Computed values

At the TPSS level, rhombohedral AlPN2 (R3m) shows a cell volume per atom of 10.5 Å³/atom.
At the PBE level, PbBiO2Cl (Cmcm) (-1% biaxial strain in the (100) plane) shows a strain-induced change in total energy of 1.335 meV per atom and a mean biaxial stress (tension positive) of -1.053 GPa.
At the PBEsol level, NaCl-type CsH shows an ε(0) of 9.7.
According to rSCAN, hexagonal Mn2SeTe (P-6m2) has a maximum site-projected spin moment of 4.247 μ_B.